DFT results

## MoSi2 in I4/mmm, cleavage through a sheet of Nb on Mo sites in the (001) plane, C11b structure, 2.44 Nb per nm² or 1 per 4 primitive cells of the plane, neutral cell, cut between atomic planes 1.33 Å apart, with Si outermost on both sides
RPBE on rescaled r2SCAN geometries results
remark: not checked against measurements
rigid ΔW_sep per Nb atom (doped minus pure crystal): -0.10 eV
peak cohesive stress in unrelaxed cleavage, approximated by the stress at r2SCAN's peak-stress opening: 31.6 GPa
relative shift of the maximum traction from the pure-crystal value, estimated at the opening of maximum traction in r2SCAN: -1.9 %